Task: estimate the r²SCAN result for the bcc W Σ33(714)[11-2] STGB (remark: not checked against measurements).
Answer: W_sep (to plain, relaxed crystal faces) 5.00 J m⁻² and perfect-crystal cleavage energy for the planes of the boundary 7.90 J m⁻²